DFT results

1. Rb2MgGeTe4 (space group I-42m, no. 121), -1.6% equibiaxial strain in (100): GGA-PBEsol theoretical bandgap energy 0.63 eV
2. CsRb3Tl2Ag2Te4 (space group Pm, no. 6), at the lattice parameters of CsRb3Tl2In2Te4: HSE06 hybrid DFT (remark: without LO-TO splitting) highest optical phonon frequency at Γ 139 cm⁻¹
3. Sr2ScTaO6 (space group P4/mmm, no. 123): r2SCAN meta-GGA theoretical bandgap energy 3.38 eV
4. Zr3C (space group Immm), on the lattice of Ti3C: r2SCAN meta-GGA nearest-neighbor distance averaged over all atoms 2.127 angstrom, average of the 2 shortest interatomic distances from the Zr site 2.141 angstrom
5. Zn7Se5Te2 (space group R3m, no. 160): PET-OMat-S+D3(BJ) (machine-learned potential) (remark: without LO-TO splitting) highest optical phonon frequency at Γ 238 cm⁻¹
6. CaCuAl (space group P4/nmm, no. 129): PET-MAD-S 1.6 (machine-learned potential) bulk modulus K 46 GPa
7. CaAl2C2 (space group P-3m1), at 2 GPa: M06-SX theoretical direct band gap 2.948 eV
8. Sr2Ir2ZnCd3 (space group Pm): GGA-PBEsol speed of sound (longitudinal, polycrystalline) 3.220 km/s, S-wave velocity of the polycrystalline material 1.627 km/s, elastic Debye temperature θD 188.6 K
9. In2Ga2S3Se (space group Cm, no. 8), +1% equibiaxial strain in (100): SevenNet-0+D3(BJ) (machine-learned potential) (remark: without LO-TO splitting) highest optical phonon frequency at Γ 307 cm⁻¹
10. Ti2InZn (space group P4/mmm, no. 123): GGA-PBEsol (remark: without LO-TO splitting) highest optical phonon frequency at Γ 246 cm⁻¹
11. WAl (space group Pm-3m, no. 221): RPA@r2SCAN (remark: doubtful: it includes the strain energy of another functional's geometry) relative energy vs. the P4/nmm polymorph 445.9 meV atom⁻¹
12. ordered Sn0.25Si0.25Ge0.5 (space group Pm, no. 6), +1% axial strain in the [010] direction: GGA-PBEsol volume per atom 25.0 Å³/atom
13. ZrTaB4 (space group Immm): HSE06 hybrid DFT near-Fermi-level density of states (DOS, window half-width ≈ 0.2 eV) 0.213 states/eV per atom
14. Ca2AuBi (space group Fm-3m, no. 225), -2.25% equibiaxial strain in (001): GGA-PBEsol volume per atom 25.4 Å³/atom
15. LaHf2Zn (space group P4/mmm): HSE06 hybrid DFT theoretical bandgap energy 0.00 eV
16. Sc3PtNi2 (space group P4/mmm): r2SCAN meta-GGA D_calc 7.587 g cm⁻³, nearest-neighbor distance averaged over all atoms 2.749 angstrom, unit-cell parameter a 3.193 angstrom, unit-cell edge length c 9.604 angstrom, average of the 14 shortest interatomic distances from the Pt site 2.986 angstrom